Computed values

hexagonal Mg(0001)/tetragonal Hf3Ge(110) | r2SCAN+rVV10 | ideal work of separation 2.35 J/m2 | shortest film–substrate distance 2.95 angstrom | contact potential difference -0.10 eV
tetragonal CdZnTe2(112) [zincblende (110)] on zinc-blende ZnTe(110) | r2SCAN+rVV10 with HSE06 band edges (remark: not checked against measurements) | valence band offset (CdZnTe2 relative to ZnTe) 0.03 eV | conduction band offset (CdZnTe2 relative to ZnTe) -0.48 eV
Al0.9375Ga0.0625As/In0.75Al0.25P on AlAs(110) | HSE06+SOC | conduction band offset (In0.75Al0.25P relative to Al0.9375Ga0.0625As) 0.047 eV | valence band offset (Al0.9375Ga0.0625As relative to In0.75Al0.25P) -0.044 eV | computed Eg(Al0.9375Ga0.0625As) 1.989 eV | computed Eg(In0.75Al0.25P) 1.993 eV
P63/mmc Er(0001) on P2/c InTaO4(010) | r2SCAN+rVV10 (remark: this method failed a lab check: work of separation) | ideal work of separation 3.18 J/m2
Pt(001) on SnO2(110) (rutile structure) | r2SCAN+rVV10 (remark: this method failed a lab check: a work of adhesion's change between two substrates) | ideal work of separation 1.70 J/m2 | work of adhesion Wad (at most 2γ_metal) 1.70 J/m2 | contact angle θ 109 °
orthorhombic Ag3Sn(100)/hexagonal LiO(0001) | r2SCAN+rVV10 | shortest film–substrate distance 2.79 angstrom | potential step due to the interface dipole 1.52 eV
interface between crystalline NiRu and a-HfSiO4, with 2 O/nm² at the interface | r2SCAN (remark: a learned potential made the glass) | vacuum work function of the electrode cleaved from the insulator 5.352 eV | unrelaxed work of separation 0.995 J/m2
Fm-3m HfN(100) on Pmc21 InGaN2(010) [wurtzite (10-10)] | r2SCAN+rVV10 with HSE06 band edges (remark: this method failed a lab check: a barrier's change between two metals on one substrate) | electron barrier height -0.11 eV | hole barrier height 1.70 eV